First-principles data

oxygen vacancy (V_O) close to the interface between amorphous SiO2 and amorphous InGaZnO4 (model 2), d = 5.5 Å from interface 2 into a-InGaZnO4, first shell 3 Ga / 1 In by TASK (remark: one site in one model; a metastable level in HSE06; the glass itself may hold the carrier; not converged with the cell's size; the same calculation in HSE06 missed its lab check) => +1/0 trap level above the valence band edge of amorphous InGaZnO4 2.21 eV